{"compound": "dimagnesium silicide", "space_group": "Fm-3m", "system": "+2% biaxial strain in (111), no Poisson relaxation", "method": "r2SCAN", "mean distance to the nearest neighbour [Å]": 2.745, "shortest distance from Si to its first shell of neighbours [Å]": 2.745, "longest distance from Si to its first shell of neighbours [Å]": 2.787}
{"compound": "BaGa2SiSe6", "space_group": "P1", "method": "evGW0@r2SCAN", "computed band gap [eV]": 3.58, "observed": "BaGa2SiSe6 (trigonal, R3): band gap = 2.88 eV"}